Computed values

Within DFT-r2SCAN, monoclinic Rb$_{4}$Li$_{4}$Cu$_{2}$Ga$_{2}$Se$_{5}$S$_{3}$ (C2) is found to have a density of 3.99 g/cm³, an energy above competing phases of 28 meV/atom and a cohesive energy of 3.38 eV/atom. Within DFT-r2SCAN, trigonal NaFe$_{12}$As$_{6}$ (P$\bar{3}$1m) is found to have a density of 6.64 g/cm³, an energy above competing phases of 31 meV/atom, a cohesive energy of 4.01 eV/atom and a states at Fermi level of 0.47 per eV per atom. Within DFT-r2SCAN, monoclinic KZr$_{30}$Ge$_{8}$N$_{10}$Te$_{4}$ (P2/m) is found to have a density of 6.54 g/cm³, a cohesive energy of 6.19 eV/atom and a states at Fermi level of 0.37 per eV per atom. Cs5HgCl4 (P4/mmm) was studied in r²SCAN+rVV10, where its density equals 4.65 g/cm³, its energy above competing phases equals 34 meV/atom, its cohesive energy equals 2.88 eV/atom and its states at Fermi level equals 0.23 per eV per atom. Li4MgZr3N6 (P3m1) was studied in DFT-r2SCAN, where its density equals 4.45 g/cm³, its energy above competing phases equals 62 meV/atom and its cohesive energy equals 5.18 eV/atom. monoclinic La$_{4}$Ni$_{3}$O$_{12}$ (C2/m) was studied in DFT-r2SCAN, where its density equals 6.97 g/cm³ and its cohesive energy equals 5.81 eV/atom. Within DFT-r2SCAN, ScPtP (P63mc) is found to have a density of 8.85 g/cm³, a cohesive energy of 5.69 eV/atom and a states at Fermi level of 0.37 per eV per atom. Within r²SCAN+rVV10, trigonal LiSi$_{4}$Te (P$\bar{3}$m1) is found to have a density of 3.18 g/cm³, an energy above competing phases of 162 meV/atom and a cohesive energy of 4.05 eV/atom. W3TeF16 (P-1) (no spin) was studied in r²SCAN+rVV10, where its density equals 5.29 g/cm³ and its cohesive energy equals 4.75 eV/atom. Within DFT-r2SCAN, tetragonal TaNb$_{2}$Sn (P4/nmm) (no spin) is found to have a density of 10.56 g/cm³, a cohesive energy of 6.02 eV/atom and a states at Fermi level of 0.928 per eV per atom. Within DFT-r2SCAN, (H3O)SbTe3O12 (R3m) is found to have a density of 4.64 g/cm³, an energy above competing phases of -1 meV/atom and a cohesive energy of 3.71 eV/atom. Within DFT-r2SCAN, monoclinic HfZrI$_{8}$ (P2/c) is found to have a density of 4.86 g/cm³, an energy above competing phases of 1 meV/atom and a cohesive energy of 3.28 eV/atom. Within DFT-r2SCAN, monoclinic ZnAl$_{2}$TiN$_{4}$ (Pc) is found to have a density of 4.15 g/cm³, an energy above competing phases of 21 meV/atom and a cohesive energy of 5.39 eV/atom. Within r²SCAN+rVV10, orthorhombic Sr$_{5}$NiBi$_{2}$ (Pbam) is found to have a density of 5.41 g/cm³, an energy above competing phases of 86 meV/atom, a cohesive energy of 3.12 eV/atom and a states at Fermi level of 0.18 per eV per atom. Within DFT-r2SCAN, tetragonal CmSiO$_{4}$ (I4$_{1}$/amd) is found to have a density of 7.34 g/cm³, an energy above competing phases of 101 meV/atom, a cohesive energy of 6.27 eV/atom and a states at Fermi level of 0.40 per eV per atom. Within DFT-r2SCAN, CaNiSb (F-43m) is found to have a density of 5.61 g/cm³, an energy above competing phases of 162 meV/atom, a cohesive energy of 3.68 eV/atom and a states at Fermi level of 0.97 per eV per atom. NaSc7Ta4WC9F6 (No. 8) was studied in DFT-r2SCAN, where its density equals 6.88 g/cm³, its energy above competing phases equals 0 meV/atom, its cohesive energy equals 6.89 eV/atom and its states at Fermi level equals 0.07 per eV per atom. Within r²SCAN+U, triclinic MgNb$_{7}$V$_{7}$AsO$_{32}$ (P1) is found to have a density of 5.28 g/cm³ and an energy above competing phases of 50 meV/atom. orthorhombic Ba$_{2}$HfTe$_{4}$ (Pbam) was studied in r²SCAN+rVV10, where its density equals 6.09 g/cm³, its energy above competing phases equals 74 meV/atom and its cohesive energy equals 4.58 eV/atom. tetragonal La$_{2}$SiO$_{4}$(SO$_{4}$) (I$\bar{4}$) was studied in r²SCAN+rVV10, where its density equals 5.20 g/cm³ and its cohesive energy equals 6.26 eV/atom. tetragonal VPt$_{4}$ (I4/m) was studied in DFT-PBEsol, where its density equals 19.01 g/cm³, its energy above competing phases equals 28 meV/atom and its states at Fermi level equals 1.21 per eV per atom. V57Te7 (Im-3m) was studied in DFT-r2SCAN, where its density equals 7.06 g/cm³, its energy above competing phases equals 109 meV/atom, its cohesive energy equals 4.44 eV/atom and its states at Fermi level equals 0.91 per eV per atom. Within DFT-r2SCAN, rhombohedral Sm$_{2}$Th$_{2}$UO$_{10}$ (R$\bar{3}$m) is found to have a density of 9.24 g/cm³ and an energy above competing phases of 8 meV/atom. Within r²SCAN+U, rhombohedral Cr$_{5}$O$_{12}$ (R$\bar{3}$) is found to have a density of 3.02 g/cm³ and an energy above competing phases of -7 meV/atom.